Calculated properties

H2S adsorbed on amorphous SiO2 with 4.1 Si-CH3 per nm², coverage 0.69 per nm², intact
functional: r²SCAN+rVV10
remark: one small patch, and a learned potential made the glass
substrate deformation energy E_def,sub: 0.01 eV
adsorbate distortion energy: 0.00 eV
adsorbate-slab interaction energy, excluding deformation energies: -0.37 eV
adsorption energy contribution from nonlocal vdW correlation: -0.16 eV
adsorption ΔZPE: 0.04 eV
highest harmonic vibrational frequency of the adsorbate: 2701 cm⁻¹

SF4 adsorbate on non-crystalline Al2O3 with an areal density of 7.2 OH groups per nm², molecular adsorption, coverage 0.90 nm⁻²
functional: r²SCAN+rVV10
remark: partly dissociated, with a bond stretched by over 18%; one small patch, and a learned potential made the glass; the surface is metastable, as it has a lower form; at best metastable, as a reacted form is lower in r2SCAN+rVV10
substrate deformation energy E_def,sub: 0.94 eV
adsorbate distortion energy: 1.02 eV
adsorbate-slab interaction energy, excluding deformation energies: -2.90 eV
adsorption energy contribution from nonlocal vdW correlation: -0.27 eV
adsorption ΔZPE: 0.03 eV
highest harmonic vibrational frequency of the adsorbate: 855 cm⁻¹

Sn(NMe2)4 adsorbed on bare MgO(100), molecular adsorption, coverage 0.71 nm⁻²
functional: r²SCAN+rVV10
substrate deformation energy E_def,sub: 0.78 eV
adsorbate distortion energy: 1.53 eV
adsorbate-slab interaction energy, excluding deformation energies: -4.13 eV
adsorption energy contribution from nonlocal vdW correlation: -0.87 eV

SiMe3(NMe2) adsorbed on hydroxylated wurtzite ZnO(0001), with 5.6 bridging OH per nm², molecular adsorption, coverage 0.92 nm⁻²
functional: r²SCAN+rVV10
remark: the slab has an unscreened polarization field; a bond of the surface opens
substrate deformation energy E_def,sub: 0.71 eV
adsorbate distortion energy: 0.26 eV
adsorbate-slab interaction energy, excluding deformation energies: -1.96 eV
adsorption energy contribution from nonlocal vdW correlation: -0.62 eV

CH3 on Ru(0001) precovered with 0.25 ML O in hcp sites, (2×2) cell, molecular adsorption, coverage 0.99 nm⁻²
functional: r²SCAN+rVV10
substrate deformation energy E_def,sub: 0.12 eV
adsorbate distortion energy: 0.55 eV
adsorbate-slab interaction energy, excluding deformation energies: -2.69 eV
adsorption energy contribution from nonlocal vdW correlation: -0.24 eV
adsorption ΔZPE: 0.12 eV
highest harmonic vibrational frequency of the adsorbate: 3052 cm⁻¹

Hf(OiPr)4 adsorbed on Si(100)-(2×1), with one Cl on each dimer atom, molecular adsorption, coverage 0.42 nm⁻²
functional: r²SCAN+rVV10
substrate deformation energy E_def,sub: 0.01 eV
adsorbate distortion energy: 0.04 eV
adsorbate-slab interaction energy, excluding deformation energies: -0.87 eV
adsorption energy contribution from nonlocal vdW correlation: -0.62 eV

CoCp2 adsorbed on amorphous HfO2 with 6.7 OH per nm², coverage 0.84 per nm², intact
functional: r²SCAN+rVV10
remark: one small patch, and a learned potential made the glass
substrate deformation energy E_def,sub: 0.04 eV
adsorbate distortion energy: 0.03 eV
adsorbate-slab interaction energy, excluding deformation energies: -1.09 eV
adsorption energy contribution from nonlocal vdW correlation: -0.62 eV

SiBr4 adsorbed on the clean Ir(111) surface, molecular adsorption, coverage 0.98 nm⁻²
functional: r²SCAN+rVV10
remark: at best metastable, as a reacted form is lower in r2SCAN+rVV10
substrate deformation energy E_def,sub: 0.19 eV
adsorbate distortion energy: 3.42 eV
adsorbate-slab interaction energy, excluding deformation energies: -5.64 eV
adsorption energy contribution from nonlocal vdW correlation: -0.85 eV
adsorption ΔZPE: -0.01 eV
highest harmonic vibrational frequency of the adsorbate: 437 cm⁻¹

BH3 adsorbed on TiN(111) terminated by a NH monolayer that continues the N sublattice, molecular adsorption, coverage 1.08 nm⁻²
functional: r²SCAN+rVV10
remark: an idealized termination; a bond of the surface opens
substrate deformation energy E_def,sub: 1.00 eV
adsorbate distortion energy: 1.15 eV
adsorbate-slab interaction energy, excluding deformation energies: -3.50 eV
adsorption energy contribution from nonlocal vdW correlation: -0.18 eV
adsorption ΔZPE: 0.11 eV
highest harmonic vibrational frequency of the adsorbate: 2297 cm⁻¹

tBuNH2 adsorbed on bare Mo(110), molecular adsorption, coverage 0.89 nm⁻²
functional: r²SCAN+rVV10
substrate deformation energy E_def,sub: 0.10 eV
adsorbate distortion energy: 0.07 eV
adsorbate-slab interaction energy, excluding deformation energies: -1.66 eV
adsorption energy contribution from nonlocal vdW correlation: -0.46 eV

Ta(NtBu)(NEt2)3 adsorbed on hydroxylated anatase TiO2(001), with 4.7 terminal OH per nm², molecular adsorption, coverage 0.39 nm⁻²
functional: r²SCAN+rVV10
remark: the real surface's reconstruction is left out; at best metastable, as a reacted form is lower in r2SCAN+rVV10
substrate deformation energy E_def,sub: 0.31 eV
adsorbate distortion energy: 0.28 eV
adsorbate-slab interaction energy, excluding deformation energies: -2.00 eV
adsorption energy contribution from nonlocal vdW correlation: -0.90 eV

PH3/c-TaN(100), clean surface, distorted, molecular adsorption, coverage 0.65 nm⁻²
functional: r²SCAN+rVV10
remark: the thin slab distorts; the surface is metastable, as it has a lower form
substrate deformation energy E_def,sub: 0.16 eV
adsorbate distortion energy: 0.06 eV
adsorbate-slab interaction energy, excluding deformation energies: -1.22 eV
adsorption energy contribution from nonlocal vdW correlation: -0.24 eV
adsorption ΔZPE: 0.07 eV
highest harmonic vibrational frequency of the adsorbate: 2415 cm⁻¹

H2 adsorbed on β-Si3N4(0001) with 6.0 F and 6.0 NH per nm², coverage 0.67 per nm², intact
functional: r²SCAN+rVV10
substrate deformation energy E_def,sub: 0.00 eV
adsorbate distortion energy: 0.00 eV
adsorbate-slab interaction energy, excluding deformation energies: -0.07 eV
adsorption energy contribution from nonlocal vdW correlation: -0.04 eV
adsorption ΔZPE: 0.05 eV
highest harmonic vibrational frequency of the adsorbate: 4399 cm⁻¹

H2O adsorbed on the clean Co(0001) surface, molecular adsorption, coverage 1.19 nm⁻²
functional: r²SCAN+rVV10
substrate deformation energy E_def,sub: 0.07 eV
adsorbate distortion energy: 0.01 eV
adsorbate-slab interaction energy, excluding deformation energies: -0.63 eV
adsorption energy contribution from nonlocal vdW correlation: -0.14 eV
adsorption ΔZPE: 0.07 eV
highest harmonic vibrational frequency of the adsorbate: 3785 cm⁻¹

SnEt4 adsorbed on bare Cu(111), molecular adsorption, coverage 0.67 nm⁻²
functional: r²SCAN+rVV10
substrate deformation energy E_def,sub: 0.00 eV
adsorbate distortion energy: 0.03 eV
adsorbate-slab interaction energy, excluding deformation energies: -0.99 eV
adsorption energy contribution from nonlocal vdW correlation: -0.65 eV

ClF3(ads) on surface-fluorinated monoclinic-phase ZrO2(-111) with 18.0 F per 100 Å², molecular adsorption, coverage 0.75 nm⁻²
functional: r²SCAN+rVV10
remark: partly dissociated, with a bond stretched by over 18%; the surface is metastable, as it has a lower form; a bond of the surface opens
substrate deformation energy E_def,sub: 0.77 eV
adsorbate distortion energy: 0.62 eV
adsorbate-slab interaction energy, excluding deformation energies: -2.33 eV
adsorption energy contribution from nonlocal vdW correlation: -0.25 eV
adsorption ΔZPE: 0.04 eV
highest harmonic vibrational frequency of the adsorbate: 750 cm⁻¹

CoCp2 adsorbed on bare NiAl(110), molecular adsorption, coverage 1.08 nm⁻²
functional: r²SCAN+rVV10
substrate deformation energy E_def,sub: 0.01 eV
adsorbate distortion energy: 0.08 eV
adsorbate-slab interaction energy, excluding deformation energies: -1.10 eV
adsorption energy contribution from nonlocal vdW correlation: -0.43 eV

atomic O adsorbed on bare Si0.5Ge0.5(100), with buckled dimers (p(2×2)), surface coverage 0.82 /nm²
functional: r²SCAN+rVV10
remark: one random arrangement of the alloy; a bond of the surface opens
substrate deformation energy E_def,sub: 0.94 eV
adsorbate-slab interaction energy, excluding deformation energies: -7.61 eV
adsorption energy contribution from nonlocal vdW correlation: -0.07 eV
adsorption ΔZPE: 0.09 eV
highest harmonic vibrational frequency of the adsorbate: 935 cm⁻¹

atomic Cl adsorbed on GaN(10-10), with one OH on each top Ga and one H on each top N, coverage 1.01 per nm²
functional: r²SCAN+rVV10
substrate deformation energy E_def,sub: 0.17 eV
adsorbate-slab interaction energy, excluding deformation energies: -1.13 eV
adsorption energy contribution from nonlocal vdW correlation: -0.14 eV
adsorption ΔZPE: 0.02 eV
highest harmonic vibrational frequency of the adsorbate: 175 cm⁻¹

pyrrole adsorbed on amorphous Si2N2O with 1.7 NH2, 3.4 OH and 3.4 NH per nm², molecular adsorption, coverage 0.85 nm⁻²
functional: r²SCAN+rVV10
remark: one small patch, and a learned potential made the glass; the surface is metastable, as it has a lower form
substrate deformation energy E_def,sub: 0.09 eV
adsorbate distortion energy: 0.02 eV
adsorbate-slab interaction energy, excluding deformation energies: -0.80 eV
adsorption energy contribution from nonlocal vdW correlation: -0.25 eV

Al(CH3)2Cl/Rh(111) (clean surface), molecular adsorption, coverage 1.01 nm⁻²
functional: r²SCAN+rVV10
remark: partly dissociated, with a bond stretched by over 18%; at best metastable, as a reacted form is lower in r2SCAN+rVV10
substrate deformation energy E_def,sub: 0.22 eV
adsorbate distortion energy: 2.74 eV
adsorbate-slab interaction energy, excluding deformation energies: -5.43 eV
adsorption energy contribution from nonlocal vdW correlation: -0.57 eV

clean p(2×2) Ge(100) with tilted (buckled) surface dimers and adsorbed SiH3, molecular adsorption, coverage 0.78 nm⁻²
functional: r²SCAN+rVV10
substrate deformation energy E_def,sub: 0.65 eV
adsorbate distortion energy: 0.01 eV
adsorbate-slab interaction energy, excluding deformation energies: -3.05 eV
adsorption energy contribution from nonlocal vdW correlation: -0.14 eV
adsorption ΔZPE: 0.09 eV
highest harmonic vibrational frequency of the adsorbate: 2217 cm⁻¹

acetic acid adsorbed on hydroxylated hexagonal La2O3(0001), with 10.0 OH per nm², molecular adsorption, coverage 0.83 nm⁻²
functional: r²SCAN+rVV10
remark: one of several forms of this termination; the surface is metastable, as it has a lower form; at best metastable, as a reacted form is lower in r2SCAN+rVV10; a bond of the surface opens
substrate deformation energy E_def,sub: 1.29 eV
adsorbate distortion energy: 1.52 eV
adsorbate-slab interaction energy, excluding deformation energies: -3.69 eV
adsorption energy contribution from nonlocal vdW correlation: -0.32 eV

trisilylamine adsorbed on bare rutile SnO2(110), molecular adsorption, coverage 0.78 nm⁻²
functional: r²SCAN+rVV10
remark: at best metastable, as a reacted form is lower in r2SCAN+rVV10
substrate deformation energy E_def,sub: 0.75 eV
adsorbate distortion energy: 2.61 eV
adsorbate-slab interaction energy, excluding deformation energies: -5.13 eV
adsorption energy contribution from nonlocal vdW correlation: -0.66 eV